Simulation summary

According to DD-PBE0 on r²SCAN+rVV10 geometries, Sr-site-substituted SrHfO₃ in the perovskite structure (6 Ba per 8 f.u.) (single quasirandom supercell with P2/m symmetry at zero stress) (remark: not checked against measurements; its symmetry isn't settled) has a calculated band-gap energy of 5.74 eV.

According to HSE06 on r²SCAN+rVV10 geometries, Lu-doped m-HfO₂ (P21/c), 6.25 cat% Lu, with 1.56% compensating O vacancies (cell and ions relaxed to zero stress, single Hf₃₀Lu₂O₆₃ SQS cell) (remark: not checked against measurements) has a calculated band-gap energy (counting any defect levels) of 5.16 eV.

According to LDA, SrZrO₃ perovskite (epitaxial (001) film, in-plane biaxial strain of +3%, orthorhombic Pnma) (remark: not checked against measurements) has a calculated band-gap energy of 3.58 eV.

According to HSE06 on r²SCAN+rVV10 geometries, HfO₂, polar orthorhombic phase (Pca21) ((111) film, biaxial strain ε = +3%, uniform switching, tetragonal pathway) (remark: the tetragonal structure is no minimum here, so the path may pass by others) has a calculated band-gap energy (at the transition state) of 6.39 eV.

At the HSE06 on r²SCAN+rVV10 geometries level, an (010)-oriented 180° domain boundary in polar orthorhombic ZrO₂, space group Pca2_1 (with the tetragonal pattern reversed and the polar layers shifted by half a cell, strained across the polar axis by +3% along a and 0% along b) (remark: not checked against measurements) shows a calculated band-gap energy (of a single domain, on the supercell's k-mesh) of 5.48 eV, a calculated band-gap energy (with the walls, on the supercell's k-mesh) of 5.29 eV, a valence band maximum relative to that of a single domain of 0.09 eV and a conduction band edge energy referenced to the single-domain conduction band edge of -0.11 eV.

According to HSE06 on r²SCAN+rVV10 geometries, polar orthorhombic (Pca21) ZrO₂ with B on 6.25% of the cation sites and compensating vacancies on 1.56% of the O sites (zero stress, single Zr₃₀B₂O₆₃ SQS, homogeneous polarization switching via the tetragonal phase) (remark: the band's highest image may be no saddle; the tetragonal structure is distorted) has a calculated band-gap energy (at the transition state) of 5.56 eV.

At the rev-vdW-DF2 with spin-orbit coupling level, a 5-layer stack of BN in Ab Bc Ca Ac Ca stacking (stacking listed bottom to top, anions in uppercase) (remark: not checked against measurements) shows a calculated band-gap energy of 3.95 eV.

Experimentally, TiO2 (I41/amd) has a band gap of 3.2 eV (anatase). According to DD-PBE0 on r²SCAN+rVV10 geometries, anatase titanium(IV) oxide has a calculated band-gap energy of 3.50 eV.

According to r²SCAN+rVV10, strontium-doped ZrO₂, antipolar orthorhombic phase (Pbca), 3.12% of cation sites doped, 1.56% of oxygen sites vacant as compensation (-1% biaxial strain relative to the polar phase's (111) plane, lowest-energy orientation for this phase, one Zr₃₁SrO₆₃ SQS cell) (remark: not checked against measurements) has a calculated band-gap energy (counting any defect levels) of 4.27 eV.

At the HSE06 on r²SCAN+rVV10 geometries level, brookite TiO2 with 1 Te for Ti in 16 formula units (stress-free, space group P1) (remark: not checked against measurements; the brookite cell's phonons weren't tested) shows a calculated band-gap energy of 2.53 eV.

According to r²SCAN+rVV10, scandium-doped bulk AlN in the graphite-like hexagonal phase (sheets held planar, 33.3% doping on a cation basis, dopants filling neighboring sheets one by one) (fully relaxed Al₃₂Sc₁₆N₄₈ supercell) (remark: the same calculation in HSE06 missed its lab check) has a calculated band-gap energy (counting any defect levels) of 2.51 eV.

At the rev-vdW-DF2 with spin-orbit coupling level, a bilayer of MoSSe (S-Mo-Se from the bottom) in AbA CbC stacking (stacking listed bottom to top, anions in uppercase) (remark: not checked against measurements) shows a calculated band-gap energy of 0.90 eV.